Within HISS, Al₃GaPNAs₂ [No. 38] is found to have an Al₃GaN₂As₂–Al₃GaP₂As₂ mixing energy (Amm2 endmembers as reference) of 98.99 meV atom⁻¹.